First-principles data

Si4O5N2 in non-crystalline form, reaction Si-O + NH3 → Si-NH2 + H-O of one molecule with one Si-O bond, one representative site, d(Si–O) = 1.61 Å, ∠Si–O–Si = 149°, attacked Si bound to 3 O + 1 N, leaving O to 2 Si
functional: transition-state theory on r2SCAN+rVV10
remark: not checked against measurements; a learned potential made the glass; may be several orders of magnitude too high; no tunnelling or back reaction
log10 of the rate constant in s⁻¹ from the pre-reaction complex at 25 °C: -27.2
log10 of the reaction rate per bond in s⁻¹ at 25 °C, in equilibrium with the gas at 1 bar: -41.2

AlN with dual cation substitution by B (8.33%) and Lu (8.33%) in the layered-hexagonal (h-BN-type) phase, layers held planar, fully relaxed, single Al40B4Lu4N48 SQS
functional: r2SCAN+rVV10
remark: not checked against measurements
total energy difference with respect to the wurtzite phase: 261.9 meV per formula unit

zircon-type hafnium silicate, hafnium-site manganese (Mn_Hf), lowest formation energy configuration for each q
functional: DD-r2SCAN
remark: the supercell may bias an open shell's anisotropy; not checked against measurements
P_min (q = 0), lowest principal value of the elastic dipole tensor Pij (P > 0 for expansion): -13.3 eV
intermediate eigenvalue of the elastic dipole tensor in charge state 0 (positive for lattice expansion): -12.2 eV
largest principal value of the elastic dipole tensor in charge state 0 (positive for lattice expansion): -0.2 eV

amorphous Si3N4 with F and NH surface densities of 4.3 and 4.3 nm⁻², respectively, reaction N-H* + HfCp(NMe2)3 → N-Hf(C5H5)(NMe2)2* + HNMe2 (HfCp(NMe2)3 = (cyclopentadienyl)tris(dimethylamido)hafnium), 1.16 nm² supercell, gas pressure 10 Pa
functional: transition-state theory on rev-vdW-DF2//r2SCAN+rVV10
remark: this method missed its lab check on sticking probabilities; crowded by its periodic images; its edge-sharing tetrahedra may be unusually reactive; one patch of a glass that a learned potential made; other bonds change too; the adsorbed molecule has a nearly broken bond; the slab has a lower form
Arrhenius parameter Ea for the rate constant from the adsorbed state at 250 °C: 0.56 eV
base-10 logarithm of the unimolecular rate constant from the adsorbed state in s⁻¹ at 250 °C: 7.1

Ti_1 on W(110), not reacted with the substrate
functional: RPBE
remark: the same calculation in r2SCAN+rVV10 missed its lab check
atomic binding energy to the surface, referenced to the atom in vacuum (positive if bound): 4.92 eV

gas-phase dissociative electron attachment e⁻ + AsMe2(iPr) → AsMe2 + iPr⁻
functional: ωB97M-V//ωB97X-D3(BJ)
remark: not checked against measurements
thermochemical reaction threshold ΔE(0 K): 2.81 eV

InGaZnO4 in a low-density amorphous state at 4.75 g/cm³, Ga atom (bonded to 4 O at 1.81 to 1.86 Å), melt-quench model no. 3, without defects
functional: LAK on r2SCAN geometries
remark: such values missed their lab check; a learned potential made the glass
nuclear quadrupole coupling constant C_Q of ⁷¹Ga: 11.6 MHz

wurtzite AlN with Mg on 4.17% of the cation sites and Zr on 4.17% of the cation sites, stress-free, one quasi-random Al44Mg2Zr2N48 cell, single domain
functional: r2SCAN meta-GGA
remark: the same calculation in r2SCAN+rVV10 missed its lab check
d33: 6.6 pm/V
d31: -2.6 pm/V
d15: -2.7 pm/V
d33,f (clamped film, along c): 4.89 pm/V

wurtzite-phase Al0.67Sc0.33N in which phosphorus occupies 8.33% of the anion positions, fully relaxed, single Al32Sc16P4N44 SQS
functional: DFT-LDA
remark: not checked against measurements
lattice constant a: 3.295 Å
lattice constant c: 5.032 Å

B-Gd co-doped wurtzite AlN with 4.17% B and 4.17% Gd on the cation sites, σ = 0, monodomain, single SQS configuration, Al44B2Gd2N48
functional: r2SCAN+rVV10
e33^clamped-ion: -0.47 C/m2
piezoelectric tensor component e33, internal-displacement contribution: 1.97 C/m2
clamped-ion elastic stiffness constant c33: 466 GPa

SiH4* + Cl* → SiH3* + HCl* on Si-terminated tetragonal MoSi2(112)
functional: rev-vdW-DF2
remark: this method missed its lab check
Ea relative to separately adsorbed reactants: 1.46 eV

reaction 6 Al(C2H5)3(g) + 1/2 [ScI3]2(g) → Al3Sc(s) + 3 Al(C2H5)2I(g) + 12 C2H4(g) + 6 H2(g)
functional: optB88-vdW//rev-vdW-DF2
remark: this method missed its lab check, putting depositions too far uphill
electronic contribution to the reaction energy: 10.68 eV
free energy of reaction, ΔGr, at 200 °C and a partial pressure of 1 bar for each gas: 0.11 eV
free energy of reaction, ΔGr, at 300 °C and a partial pressure of 1 bar for each gas: -1.74 eV
free energy of reaction, ΔGr, at 400 °C and a partial pressure of 1 bar for each gas: -3.57 eV

one arsenic atom incorporated on the silicon sublattice of NiSi at 1.6 Å below the Ni/Si-terminated (010) face, axes chosen so that b < a < c
functional: rev-vdW-DF2
remark: this method missed its lab check on pure metals; metastable, as a structure with a displaced host atom lies lower
substitution energy of As for Si (As referenced to gas-phase AsH3 minus 3/2 H2, Si to solid Si): -0.14 eV
impurity segregation energy, E(this site) − E(same site type 5.0 Å deep): -0.02 eV

the reaction HCOOH* → HCO* + OH* on Ru(0001) precovered with 1.3 PhEt per nm², 1.59 nm² cell, PhEt: ethylbenzene
functional: r2SCAN+rVV10//rev-vdW-DF2
remark: the same calculation in rev-vdW-DF2 missed its lab check on clean surfaces' barriers
forward activation barrier from the adsorbed reactant: 0.13 eV

the gas-phase dissociative ionization e⁻ + HfCl3Br → HfCl3⁺ + Br + 2 e⁻
functional: ωB97M-V//ωB97X-D3(BJ)
remark: not checked against measurements
thermochemical reaction threshold ΔE(0 K): 12.23 eV

Si(001)-(2×1):Br surface, apart from the reacting sites, reaction AsH3(g) → AsH2* + H* (dissociative adsorption) at the two atoms of one dimer (bare Si and bare Si), A = 2.36 nm² per surface cell
functional: HSE06-D3(BJ)//r2SCAN+rVV10
remark: r2SCAN+rVV10 missed its lab check on barriers
transition-state energy relative to the adsorbed state: 0.57 eV
apparent barrier referenced to separated reactants: -0.82 eV
Ea,rev: 1.92 eV